Simulation summary

CdHgSSe(11-20) slab [R3m], film 6.5 angstroms in thickness / HSE06 hybrid DFT / VBM depth below vacuum: 6.17 eV